Calculated properties

Task: estimate the DFT (r2SCAN) result for cubic CoNiAl (space group F-43m).
Answer: magnetization M 0.67 μ_B/atom

Q: What does DFT (PBE) give for hexagonal Ti2Ni3C4 (space group P63/mmc)?
A: The magnetization M is 0.00 μ_B/atom.